r2SCAN predicts that the (11-20) surface of TiNbMo4Ru2 [R-3m] (8.8 Å film) has a surface energy of 2.51 J/m2. HSE06 predicts that the (001) surface of KAsF6 [C2/m] (12.6 Å film) has a surface energy of 0.05 J/m2. HSE06 predicts that Ni2AgIn(10-10) surface [P-3m1] (thickness t = 14.6 Å) (remark: doubtful: it includes the strain energy of another functional's geometry) has a surface energy of 1.14 J/m2. PBEsol predicts that Fe4CoPdNi2(100) surface [I4mm] (thickness t = 7.2 Å) has a surface energy of 2.60 J/m2.